Relaxed structures from a DFT study of interstitial H near the interface of Si3N4 on the polar faces of GaN

They can include metastable forms and reference structures, such as a clean host or a free molecule. Learned potentials proposed many of the starting structures, and made any amorphous part.

A periodic cell (Ga75H22N146Si50, net moment 1 μB), relaxed in HSE06:
293
Lattice="11.4786 0 0 -0.4415 11.4701 0 -0.2932 -0.2245 23.9293" pbc="T T T"
H 7.243 10.3 0.021
N 10.164 1.23 0.442
N 0.033 6.628 0.537
N 9.187 4.404 0.681
N 6.996 1.964 0.812
N 3.842 2.713 0.836
N 0.766 3.565 0.831
N 6.134 4.979 0.76
N 2.169 8.856 0.834
N 10.541 9.635 0.787
N 4.307 11.087 0.775
N 1.689 0.431 0.855
N 3.059 5.775 0.88
N 8.308 7.356 0.925
N 5.267 8.077 0.897
N 7.419 10.402 1.008
Ga 8.741 2.499 1.25
Ga 10.137 7.839 1.348
Ga 9.233 10.971 1.315
Ga 6.532 0.27 1.448
Ga 0.407 1.68 1.357
Ga 5.694 3.172 1.408
Ga 10.954 4.873 1.411
Ga 4.756 6.26 1.415
Ga 1.784 7.029 1.364
Ga 0.843 10.181 1.391
Ga 3.379 0.9 1.452
Ga 2.585 4.082 1.464
Ga 7.848 5.56 1.454
Ga 3.919 9.337 1.493
Ga 7.001 8.613 1.558
N 0.359 1.741 3.334
N 8.799 2.506 3.267
N 10.97 4.83 3.332
N 1.695 7.089 3.349
N 10.109 7.844 3.309
N 9.222 10.938 3.295
N 6.534 0.195 3.4
N 3.478 0.946 3.404
N 5.656 3.26 3.369
N 2.572 3.999 3.407
N 7.877 5.547 3.375
N 4.819 6.315 3.385
N 3.911 9.363 3.412
N 0.817 10.122 3.363
N 7.004 8.611 3.461
Ga 1.684 0.45 3.984
Ga 10.094 1.239 3.985
Ga 7.015 1.995 3.955
Ga 3.903 2.732 4.027
Ga 0.805 3.508 3.995
Ga 9.214 4.268 3.979
Ga 6.105 5.028 4.019
Ga 3.027 5.805 3.978
Ga -0.048 6.598 4.01
Ga 8.353 7.332 4.012
Ga 2.124 8.86 4.022
Ga 10.532 9.645 3.971
Ga 7.457 10.426 4.003
Ga 5.23 8.082 4.056
Ga 4.346 11.156 4.056
N 10.096 1.229 5.946
N 7.01 1.985 5.929
N 9.217 4.275 5.931
N 3.025 5.803 5.945
N 10.529 9.645 5.929
N 1.689 0.454 5.959
N 3.904 2.74 5.978
N 0.812 3.509 5.951
N 6.118 5.03 5.961
N -0.06 6.576 5.954
N 8.343 7.341 5.952
N 5.226 8.093 5.989
N 2.131 8.873 5.971
N 7.454 10.412 5.953
N 4.345 11.157 6
Ga 6.563 0.206 6.598
Ga 3.447 0.962 6.621
Ga 0.382 1.73 6.62
Ga 8.765 2.493 6.582
Ga 5.676 3.241 6.59
Ga 2.58 4.022 6.597
Ga 10.982 4.786 6.588
Ga 7.886 5.551 6.563
Ga 4.786 6.297 6.598
Ga 1.715 7.082 6.592
Ga 10.107 7.871 6.585
Ga 7.005 8.623 6.57
Ga 3.895 9.369 6.612
Ga 0.807 10.148 6.619
Ga 9.218 10.916 6.591
N 8.759 2.501 8.536
N 5.669 3.234 8.542
N 10.996 4.785 8.542
N 7.881 5.563 8.501
N 4.791 6.285 8.546
N 1.723 7.085 8.535
N 10.123 7.881 8.526
N 6.99 8.622 8.511
N 9.219 10.937 8.541
N 6.552 0.191 8.562
N 3.447 0.962 8.577
N 0.394 1.729 8.594
N 2.581 4.017 8.556
N 3.89 9.355 8.553
N 0.809 10.143 8.593
Ga 9.207 4.301 9.128
Ga -0.047 6.593 9.135
Ga 8.34 7.353 9.115
Ga 5.234 8.079 9.138
Ga 10.09 1.236 9.189
Ga 6.996 1.977 9.187
Ga 3.899 2.747 9.213
Ga 0.839 3.512 9.238
Ga 6.13 5.014 9.156
Ga 3.017 5.797 9.199
Ga 2.131 8.857 9.223
Ga 7.455 10.395 9.185
Ga 4.322 11.138 9.177
Ga 1.706 0.437 9.28
Ga 10.528 9.674 9.274
H 8.857 9.171 10.143
N 8.344 7.357 11.049
N 10.065 1.24 11.132
N 9.202 4.334 11.054
N 6.141 4.978 11.109
N 3.007 5.801 11.146
N -0.057 6.633 11.058
N 5.249 8.041 11.078
N 4.28 11.089 11.115
N 6.994 1.963 11.156
N 3.898 2.756 11.169
N 0.832 3.528 11.235
N 2.151 8.831 11.181
N 7.42 10.403 11.18
N 1.722 0.427 11.26
N 10.578 9.749 11.357
Ga 6.468 0.166 11.725
Ga 8.777 2.559 11.698
Ga 10.964 4.865 11.652
Ga 7.869 5.602 11.725
Ga 4.8 6.246 11.708
Ga 10.101 7.893 11.746
Ga 6.995 8.581 11.714
Ga 3.936 9.276 11.748
Ga 0.356 1.71 11.843
Ga 5.665 3.214 11.774
Ga 1.677 7.051 11.818
Ga 3.491 0.963 11.859
Ga 2.607 4.051 11.923
Ga 9.132 11.004 11.881
Ga 0.948 10.109 12.021
H 3.742 1.112 13.443
H 0.214 1.518 13.387
N 6.107 0.012 13.559
N 8.951 2.943 13.551
N 10.802 5.19 13.588
N 8.087 5.76 13.638
N 5.019 6.086 13.604
N 9.995 7.802 13.638
N 6.984 8.263 13.6
N 1.399 7.128 13.742
N 4.062 8.666 13.744
N 2.952 4.271 13.802
N 9.029 -0.004 13.946
N 5.578 3.123 13.875
H -0.01 4.526 14.008
N 1.581 9.812 13.968
H 6.548 3.377 14.092
Si 9.162 4.562 14.081
H 4.269 9.599 14.128
Si 8.4 7.401 14.155
Si 5.496 7.594 14.198
Si -0.217 6.826 14.269
Si 4.554 4.636 14.362
H 0.46 2.648 14.466
Si 2.387 8.33 14.485
H 9.325 10.971 14.495
Si 5.611 1.336 14.593
Si 6.962 11.18 14.628
Si 8.845 1.713 14.719
N 0.561 3.392 15.16
N 7.266 1.373 15.293
Si 2.182 3.905 15.274
Si 0.906 10.591 15.26
N 1.53 0.797 15.513
N 9.214 4.315 15.747
N 10.682 10.641 15.68
N 3.373 2.736 15.849
N 4.664 0.462 15.909
N 10.111 1.831 15.911
N 5.695 7.64 15.908
N 8.469 7.846 15.861
N 6.591 10.168 15.928
N -0.389 6.776 16.017
N 4.703 4.825 16.092
Si 10.623 3.453 16.175
N 2.809 8.034 16.174
Si -0.091 0.797 16.284
Si 3.028 1.174 16.283
H 9.051 5.101 16.36
N 1.951 5.248 16.406
Si 7.039 8.581 16.439
Si 9.807 7.574 16.9
Si 4.38 7.922 16.903
N 1.293 10.02 16.899
Si 5.276 10.86 16.921
Si 4.536 3.335 16.987
H 6.416 2.045 17.068
Si 3.446 5.388 17.207
Si 0.495 5.743 17.157
Si -0.359 10.19 17.3
N 4.249 9.571 17.524
N 11.073 4.207 17.616
Si 2.516 9.156 17.6
N 5.689 2.348 17.721
H 6.815 6.044 17.844
N 2.593 1.352 17.927
N 10.305 8.906 17.937
N -0.139 0.307 18.005
N 9.405 6.424 18.093
N 4.066 6.693 18.104
N 6.847 0.114 18.175
N 3.501 3.998 18.206
N 7.086 8.763 18.152
H 2.046 0.612 18.338
N 0.607 6.741 18.588
H 8.744 2.138 18.684
Si 7.934 5.986 18.8
Si 2.68 2.723 18.942
Si 7.371 10.356 18.877
N 9.657 2.203 19.12
Si 10.067 3.885 19.053
Si 5.904 1.272 19.153
N 8.361 4.421 19.342
N 2.115 8.839 19.334
Si 10.371 0.679 19.42
Si 10.572 6.508 19.377
N 8.981 10.667 19.496
Si 10.112 9.292 19.637
Si 6.506 8.119 19.717
Si 4.281 6.271 19.824
Si 1.607 7.259 19.937
N 4.983 -0.075 19.953
N 1.309 3.025 19.969
N 3.826 2.283 20.118
N 10.937 4.972 20.077
N 5.431 4.897 20.177
N 7.502 6.854 20.248
N 2.569 5.856 20.271
N 9.899 7.769 20.318
N 4.9 7.919 20.269
N 6.644 9.748 20.316
N 6.404 2.474 20.364
Si 7.115 4.04 20.438
N 2.145 0.314 20.504
Si 1.132 4.653 20.613
N -0.021 9.884 20.584
Si 1.724 10.058 20.574
Si 3.778 0.723 20.8
Si 4.902 3.357 20.757
Si 4.788 9.734 20.8
N 10.997 0.929 21.138
Si 1.137 1.595 21.053
H -0.378 10.697 21.1
N 0.699 7.356 21.547
Si 8.695 7.367 21.468
H 0.154 8.216 21.496
N 3.146 9.883 21.666
Si 7.267 10.086 21.913
N 8.376 0.273 22.151
N 7.367 4.297 22.174
N 0.777 4.824 22.321
N 8.203 8.736 22.32
N 4.521 3.626 22.413
N 9.548 6.02 22.359
N 5.536 10.142 22.398
H 7.573 0.816 22.484
N 4.078 0.932 22.474
Si 9.812 1.252 22.504
N 1.68 2.297 22.537
N 10.126 3.027 22.522
H 5.492 6.111 22.561
Si -0.165 6.229 22.641
Si 8.973 4.391 22.836
Si 5.79 4.715 22.939
Si 3.431 2.399 23.044
Si 0.383 3.347 23.04
Si 4.058 10.823 22.954
H 1.932 8.634 23.743
H 10.178 9.394 23.698
H 7.964 7.29 23.846
H 5.012 7.906 23.809

A periodic cell (Ga75H22N146Si50, charge -1), relaxed in HSE06:
293
Lattice="11.4786 0 0 -0.4415 11.4701 0 -0.2932 -0.2245 23.9293" pbc="T T T"
H 7.233 10.307 0.013
N 10.166 1.231 0.437
N 0.034 6.627 0.532
N 9.186 4.404 0.675
N 1.693 0.429 0.84
N 6.995 1.964 0.799
N 3.842 2.711 0.836
N 0.767 3.564 0.828
N 6.134 4.978 0.758
N 2.17 8.856 0.826
N 10.542 9.635 0.777
N 4.306 11.086 0.773
N 3.061 5.773 0.869
N 8.306 7.355 0.916
N 5.263 8.076 0.891
N 7.417 10.403 0.998
Ga 8.737 2.5 1.251
Ga 10.136 7.839 1.343
Ga 9.233 10.97 1.31
Ga 6.531 0.273 1.448
Ga 0.412 1.677 1.355
Ga 5.696 3.17 1.413
Ga 10.954 4.87 1.409
Ga 4.755 6.258 1.417
Ga 1.788 7.028 1.361
Ga 0.845 10.182 1.387
Ga 3.377 0.898 1.458
Ga 2.587 4.083 1.466
Ga 7.848 5.56 1.452
Ga 6.999 8.613 1.549
Ga 3.917 9.337 1.495
N 0.365 1.741 3.324
N 8.795 2.511 3.257
N 10.97 4.826 3.324
N 1.701 7.09 3.34
N 10.11 7.842 3.296
N 9.221 10.941 3.281
N 6.532 0.198 3.393
N 3.477 0.945 3.405
N 5.657 3.259 3.369
N 2.575 4 3.404
N 7.876 5.547 3.367
N 4.82 6.313 3.381
N 7 8.611 3.447
N 3.909 9.365 3.41
N 0.819 10.122 3.352
Ga 1.683 0.445 3.995
Ga 10.096 1.247 3.973
Ga 7.015 1.993 3.966
Ga 3.904 2.731 4.034
Ga 0.807 3.507 3.997
Ga 9.213 4.271 3.982
Ga 6.108 5.028 4.026
Ga 3.028 5.806 3.984
Ga -0.043 6.594 4
Ga 8.35 7.333 4.005
Ga 2.121 8.862 4.028
Ga 10.533 9.646 3.965
Ga 7.454 10.426 3.997
Ga 5.229 8.082 4.056
Ga 4.348 11.156 4.066
N 10.101 1.252 5.916
N 7.011 1.981 5.932
N 0.817 3.509 5.947
N 9.216 4.284 5.928
N 3.028 5.802 5.944
N -0.048 6.566 5.929
N 8.338 7.342 5.931
N 10.523 9.644 5.909
N 7.452 10.412 5.933
N 1.687 0.447 5.963
N 3.906 2.736 5.981
N 6.121 5.029 5.964
N 5.219 8.094 5.981
N 2.123 8.876 5.973
N 4.349 11.156 6.004
Ga 6.573 0.196 6.624
Ga 3.447 0.956 6.632
Ga 0.383 1.731 6.621
Ga 8.767 2.5 6.585
Ga 5.68 3.239 6.6
Ga 2.582 4.022 6.602
Ga 10.985 4.787 6.59
Ga 7.889 5.565 6.581
Ga 4.789 6.298 6.604
Ga 1.714 7.082 6.595
Ga 10.11 7.858 6.563
Ga 7.004 8.624 6.569
Ga 3.89 9.368 6.622
Ga 0.785 10.142 6.647
Ga 9.217 10.937 6.564
N 8.755 2.527 8.534
N 5.673 3.231 8.548
N 11.002 4.774 8.54
N 7.885 5.59 8.512
N 4.792 6.282 8.548
N 1.732 7.081 8.535
N 10.15 7.827 8.464
N 6.968 8.615 8.491
N 9.224 11.018 8.467
N 6.573 0.171 8.579
N 3.445 0.952 8.584
N 0.408 1.738 8.59
N 2.588 4.018 8.558
N 3.875 9.355 8.559
N 0.757 10.129 8.614
Ga 9.202 4.322 9.132
Ga -0.042 6.588 9.125
Ga 8.369 7.418 9.149
Ga 5.233 8.082 9.136
Ga 10.094 1.259 9.171
Ga 7.003 1.962 9.189
Ga 3.901 2.741 9.214
Ga 0.844 3.512 9.239
Ga 6.143 5.02 9.159
Ga 3.022 5.799 9.202
Ga 2.103 8.866 9.229
Ga 7.542 10.346 9.223
Ga 4.339 11.134 9.182
Ga 1.691 0.417 9.285
Ga 10.395 9.644 9.296
H 8.891 9.209 9.95
N 10.067 1.237 11.122
N 9.202 4.327 11.061
N 6.135 4.977 11.113
N -0.064 6.643 11.055
N 8.337 7.322 11.079
N 5.257 8.045 11.079
N 4.278 11.094 11.123
N 6.993 1.966 11.163
N 3.896 2.76 11.171
N 0.83 3.534 11.237
N 3.006 5.807 11.151
N 2.153 8.837 11.19
N 7.402 10.424 11.217
N 1.729 0.438 11.268
N 10.617 9.768 11.438
Ga 10.959 4.875 11.646
Ga 6.467 0.168 11.736
Ga 8.781 2.55 11.699
Ga 7.866 5.595 11.735
Ga 4.802 6.252 11.705
Ga 10.084 7.921 11.738
Ga 7.018 8.587 11.706
Ga 3.94 9.277 11.739
Ga 0.352 1.709 11.837
Ga 5.665 3.216 11.768
Ga 1.669 7.061 11.814
Ga 3.493 0.968 11.857
Ga 2.605 4.056 11.918
Ga 9.144 10.982 11.857
Ga 0.948 10.117 12.04
H 3.764 1.133 13.449
H 0.207 1.533 13.386
N 6.092 0.014 13.573
N 8.953 2.936 13.559
N 10.801 5.185 13.59
N 5.014 6.086 13.606
N 9.989 7.787 13.644
N 6.985 8.258 13.605
N 8.075 5.744 13.659
N 1.398 7.131 13.747
N 4.066 8.66 13.75
N 2.95 4.268 13.805
N 5.574 3.128 13.88
N 9.015 0.007 13.969
H -0.009 4.521 14.001
N 1.606 9.816 13.99
H 6.545 3.381 14.095
Si 9.161 4.555 14.085
H 4.272 9.598 14.123
Si 8.397 7.389 14.154
Si 5.499 7.593 14.195
Si -0.22 6.823 14.266
Si 4.554 4.636 14.359
H 0.458 2.648 14.464
Si 2.393 8.329 14.487
H 9.311 10.97 14.499
Si 5.595 1.34 14.592
Si 6.952 11.188 14.634
Si 8.837 1.708 14.727
N 0.563 3.384 15.167
N 7.251 1.381 15.304
Si 2.182 3.902 15.274
Si 0.914 10.588 15.271
N 1.528 0.796 15.522
N 10.688 10.634 15.688
N 9.218 4.31 15.753
N 4.657 0.461 15.923
N 10.107 1.827 15.924
N 3.372 2.734 15.855
N 5.696 7.636 15.911
N 8.468 7.843 15.865
N 6.586 10.169 15.934
N -0.387 6.774 16.021
N 4.701 4.824 16.094
Si 10.625 3.448 16.178
N 2.81 8.028 16.183
Si -0.093 0.793 16.285
Si 3.026 1.172 16.29
H 9.059 5.103 16.359
N 1.951 5.244 16.41
Si 7.038 8.581 16.435
Si 9.808 7.572 16.898
Si 4.383 7.919 16.905
N 1.298 10.023 16.915
Si 5.272 10.858 16.922
Si 4.536 3.335 16.987
H 6.409 2.04 17.062
Si 3.446 5.387 17.206
Si 0.495 5.742 17.157
Si -0.355 10.188 17.306
N 4.252 9.567 17.533
N 11.075 4.204 17.62
Si 2.519 9.151 17.604
N 5.691 2.349 17.723
H 6.816 6.044 17.844
N 2.589 1.353 17.934
N 10.308 8.904 17.941
N -0.139 0.304 18.011
N 9.406 6.424 18.095
N 4.068 6.689 18.108
N 6.849 0.114 18.178
N 3.503 3.998 18.21
N 7.087 8.762 18.153
H 2.034 0.616 18.34
N 0.609 6.738 18.592
H 8.756 2.134 18.658
Si 7.935 5.985 18.798
Si 2.678 2.725 18.943
Si 7.371 10.353 18.876
N 9.655 2.201 19.125
Si 10.068 3.884 19.052
Si 5.907 1.271 19.151
N 8.36 4.42 19.341
N 2.117 8.835 19.34
Si 10.37 0.677 19.422
Si 10.573 6.507 19.377
N 8.98 10.665 19.501
Si 10.112 9.29 19.637
Si 6.506 8.118 19.716
Si 4.281 6.269 19.824
Si 1.608 7.256 19.94
N 4.982 -0.073 19.953
N 1.306 3.025 19.969
N 3.82 2.286 20.124
N 10.934 4.971 20.079
N 5.432 4.896 20.179
N 7.502 6.853 20.248
N 2.569 5.853 20.275
N 9.902 7.768 20.32
N 4.901 7.917 20.272
N 6.643 9.747 20.315
N 6.401 2.473 20.365
Si 7.114 4.039 20.437
N 2.144 0.312 20.506
Si 1.13 4.652 20.613
N -0.021 9.883 20.587
Si 1.725 10.055 20.576
Si 3.778 0.725 20.8
Si 4.901 3.356 20.758
Si 4.788 9.735 20.799
N 10.997 0.928 21.139
Si 1.137 1.595 21.053
H -0.377 10.697 21.101
N 0.7 7.355 21.549
Si 8.696 7.366 21.467
H 0.155 8.215 21.498
N 3.147 9.882 21.668
Si 7.268 10.087 21.911
N 8.375 0.273 22.149
N 7.368 4.295 22.172
N 0.777 4.824 22.319
N 8.203 8.736 22.316
N 4.521 3.625 22.414
N 9.548 6.019 22.357
N 5.536 10.144 22.397
H 7.575 0.813 22.494
N 4.079 0.932 22.473
Si 9.813 1.252 22.506
N 1.681 2.297 22.535
N 10.127 3.027 22.518
H 5.496 6.108 22.559
Si -0.165 6.228 22.643
Si 8.974 4.39 22.834
Si 5.79 4.712 22.94
Si 3.432 2.398 23.046
Si 0.384 3.346 23.039
Si 4.058 10.823 22.956
H 1.937 8.634 23.737
H 10.181 9.395 23.688
H 7.963 7.287 23.837
H 5.002 7.902 23.803

A periodic cell (Ga75H22N146Si50, charge -1), relaxed in HSE06:
293
Lattice="11.4786 0 0 -0.4415 11.4701 0 -0.2932 -0.2245 23.9293" pbc="T T T"
H 7.243 10.29 0.02
N 10.164 1.235 0.438
N 0.033 6.635 0.534
N 9.184 4.411 0.678
N 1.691 0.434 0.847
N 6.993 1.967 0.804
N 3.841 2.719 0.832
N 0.765 3.571 0.828
N 6.134 4.984 0.76
N 2.172 8.86 0.829
N 10.541 9.64 0.779
N 4.307 11.09 0.773
N 3.062 5.78 0.867
N 8.306 7.363 0.923
N 5.27 8.08 0.902
N 7.42 10.402 1.005
Ga 8.738 2.503 1.252
Ga 9.233 10.973 1.317
Ga 6.534 0.272 1.449
Ga 0.408 1.683 1.356
Ga 5.693 3.176 1.41
Ga 10.953 4.879 1.41
Ga 4.754 6.263 1.425
Ga 1.788 7.032 1.364
Ga 10.135 7.847 1.351
Ga 0.844 10.184 1.388
Ga 3.379 0.906 1.451
Ga 2.587 4.09 1.464
Ga 7.847 5.568 1.456
Ga 3.92 9.34 1.496
Ga 7.003 8.617 1.572
N 0.358 1.743 3.324
N 8.796 2.509 3.257
N 10.968 4.84 3.325
N 1.699 7.092 3.343
N 10.104 7.855 3.306
N 9.221 10.94 3.29
N 6.537 0.194 3.396
N 3.484 0.952 3.395
N 5.652 3.266 3.365
N 2.572 4.005 3.399
N 7.874 5.556 3.371
N 4.816 6.318 3.39
N 3.914 9.366 3.411
N 0.816 10.12 3.354
N 7.006 8.615 3.47
Ga 1.69 0.449 3.974
Ga 10.092 1.24 3.985
Ga 7.008 1.998 3.955
Ga 3.899 2.739 4.035
Ga 0.804 3.513 3.991
Ga 9.21 4.273 3.974
Ga 6.106 5.032 4.03
Ga 3.024 5.804 3.993
Ga -0.049 6.613 4.006
Ga 8.354 7.335 4.028
Ga 2.125 8.862 4.024
Ga 10.531 9.654 3.983
Ga 7.462 10.431 4.019
Ga 5.232 8.084 4.068
Ga 4.348 11.16 4.059
N 1.704 0.444 5.929
N 10.09 1.229 5.933
N 6.992 1.986 5.913
N 0.802 3.513 5.931
N 9.211 4.278 5.911
N -0.062 6.607 5.936
N 10.527 9.659 5.937
N 3.892 2.747 5.98
N 6.119 5.033 5.967
N 3.02 5.799 5.953
N 8.345 7.342 5.963
N 5.231 8.093 5.998
N 2.137 8.874 5.966
N 7.461 10.416 5.965
N 4.348 11.157 5.996
Ga 6.563 0.21 6.604
Ga 3.449 0.964 6.623
Ga 0.391 1.719 6.593
Ga 8.752 2.495 6.569
Ga 5.666 3.244 6.6
Ga 2.554 4.018 6.629
Ga 10.977 4.81 6.564
Ga 7.894 5.545 6.59
Ga 4.782 6.294 6.612
Ga 1.713 7.085 6.597
Ga 10.105 7.887 6.607
Ga 7.011 8.625 6.59
Ga 3.898 9.37 6.618
Ga 0.814 10.152 6.62
Ga 9.222 10.933 6.636
N 0.452 1.655 8.514
N 8.696 2.489 8.487
N 5.641 3.24 8.548
N 10.994 4.881 8.472
N 7.898 5.547 8.521
N 1.729 7.093 8.536
N 7.003 8.628 8.531
N 6.547 0.185 8.561
N 3.466 0.957 8.575
N 2.521 4.004 8.581
N 4.784 6.28 8.556
N 10.103 7.931 8.554
N 3.9 9.353 8.555
N 0.828 10.129 8.587
N 9.224 10.955 8.59
Ga -0.054 6.625 9.127
Ga 8.34 7.34 9.128
Ga 5.239 8.075 9.144
Ga 10.126 1.343 9.23
Ga 6.977 1.979 9.177
Ga 3.864 2.757 9.219
Ga 9.274 4.245 9.162
Ga 6.141 5.012 9.161
Ga 2.996 5.776 9.205
Ga 2.142 8.852 9.222
Ga 7.464 10.41 9.191
Ga 4.33 11.137 9.18
Ga 1.724 0.427 9.262
Ga 0.693 3.472 9.275
Ga 10.541 9.707 9.28
H 10.574 3.027 9.894
N 8.338 7.384 11.047
N 9.159 4.378 11.105
N 6.13 4.989 11.117
N -0.062 6.625 11.056
N 5.245 8.046 11.084
N 4.285 11.09 11.119
N 10.056 1.198 11.193
N 7 1.964 11.154
N 3.904 2.756 11.178
N 3.007 5.808 11.155
N 2.147 8.83 11.183
N 7.424 10.391 11.166
N 1.72 0.427 11.256
N 0.875 3.539 11.321
N 10.558 9.726 11.319
Ga 6.483 0.164 11.718
Ga 8.792 2.567 11.698
Ga 10.959 4.847 11.652
Ga 7.852 5.637 11.737
Ga 4.792 6.252 11.709
Ga 10.092 7.885 11.728
Ga 6.995 8.59 11.706
Ga 3.931 9.28 11.745
Ga 5.673 3.217 11.764
Ga 1.668 7.046 11.813
Ga 3.49 0.965 11.855
Ga 0.35 1.718 11.864
Ga 2.621 4.057 11.945
Ga 9.128 10.974 11.872
Ga 0.926 10.108 11.992
H 3.764 1.118 13.447
H 0.238 1.49 13.413
N 6.11 0.014 13.557
N 8.937 2.951 13.565
N 10.788 5.205 13.597
N 5.024 6.097 13.611
N 9.991 7.818 13.633
N 6.982 8.286 13.605
N 8.072 5.782 13.66
N 1.394 7.131 13.744
N 4.056 8.673 13.749
N 2.97 4.287 13.822
N 5.583 3.13 13.881
N 9.018 -0.005 13.969
H -0.02 4.542 14.006
N 1.568 9.815 13.967
H 6.557 3.374 14.091
Si 9.149 4.575 14.081
H 4.261 9.609 14.126
Si 8.398 7.419 14.156
Si 5.497 7.607 14.196
Si -0.226 6.835 14.263
Si 4.569 4.646 14.37
H 0.46 2.661 14.457
Si 2.38 8.337 14.48
H 9.316 10.971 14.511
Si 5.604 1.34 14.582
Si 6.956 11.184 14.633
Si 8.837 1.714 14.721
N 0.564 3.397 15.161
N 7.254 1.376 15.301
Si 2.185 3.913 15.276
Si 0.903 10.597 15.259
N 1.53 0.803 15.522
N 10.681 10.649 15.686
N 9.211 4.327 15.751
N 4.659 0.465 15.911
N 10.106 1.839 15.918
N 3.371 2.742 15.861
N 5.694 7.646 15.911
N 8.471 7.867 15.864
N 6.582 10.175 15.936
N -0.389 6.79 16.019
N 4.713 4.831 16.105
Si 10.621 3.463 16.168
N 2.806 8.042 16.176
Si -0.092 0.808 16.283
Si 3.029 1.179 16.287
H 9.062 5.119 16.36
N 1.953 5.254 16.414
Si 7.036 8.59 16.44
Si 9.808 7.587 16.899
Si 4.377 7.929 16.902
N 1.292 10.029 16.903
Si 5.27 10.867 16.921
Si 4.538 3.34 16.99
H 6.408 2.041 17.061
Si 3.449 5.393 17.209
Si 0.494 5.753 17.154
Si -0.358 10.202 17.303
N 4.247 9.577 17.531
N 11.071 4.216 17.613
Si 2.514 9.162 17.599
N 5.69 2.35 17.723
H 6.812 6.057 17.845
N 2.596 1.355 17.934
N 10.308 8.917 17.942
N -0.139 0.317 18.009
N 9.402 6.437 18.093
N 4.064 6.701 18.106
N 6.848 0.12 18.178
N 3.505 4.004 18.213
N 7.086 8.768 18.156
H 2.043 0.617 18.341
N 0.605 6.748 18.59
H 8.75 2.143 18.661
Si 7.932 5.996 18.798
Si 2.679 2.729 18.942
Si 7.37 10.361 18.878
Si 10.065 3.893 19.046
N 9.652 2.211 19.123
Si 5.909 1.278 19.152
N 8.357 4.43 19.338
N 2.112 8.846 19.336
Si 10.369 0.688 19.421
Si 10.57 6.516 19.376
N 8.98 10.675 19.5
Si 10.112 9.3 19.639
Si 6.505 8.126 19.718
Si 4.278 6.279 19.823
Si 1.605 7.266 19.937
N 4.983 -0.065 19.955
N 1.304 3.032 19.966
N 3.817 2.294 20.128
N 10.932 4.979 20.075
N 5.43 4.906 20.177
N 7.501 6.861 20.25
N 2.566 5.862 20.272
N 9.899 7.777 20.319
N 4.899 7.926 20.272
N 6.643 9.755 20.317
N 6.401 2.483 20.363
Si 7.113 4.049 20.436
N 2.143 0.32 20.506
Si 1.127 4.659 20.61
N -0.023 9.891 20.59
Si 1.723 10.064 20.575
Si 3.777 0.732 20.801
Si 4.9 3.366 20.757
Si 4.787 9.743 20.8
N 10.994 0.937 21.137
Si 1.135 1.603 21.051
H -0.379 10.706 21.103
N 0.698 7.363 21.548
Si 8.694 7.373 21.468
H 0.153 8.223 21.498
N 3.145 9.889 21.666
Si 7.266 10.095 21.914
N 8.373 0.28 22.151
N 7.366 4.304 22.172
N 0.774 4.831 22.317
N 8.202 8.744 22.318
N 4.522 3.633 22.413
N 9.547 6.027 22.357
N 5.534 10.15 22.398
H 7.574 0.819 22.501
N 4.077 0.938 22.475
Si 9.811 1.258 22.507
N 1.679 2.305 22.533
N 10.124 3.034 22.52
H 5.492 6.116 22.561
Si -0.166 6.236 22.644
Si 8.972 4.397 22.836
Si 5.789 4.721 22.941
Si 3.431 2.406 23.043
Si 0.381 3.354 23.039
Si 4.057 10.829 22.956
H 1.938 8.637 23.739
H 10.176 9.399 23.691
H 7.959 7.301 23.845
H 5.019 7.906 23.814
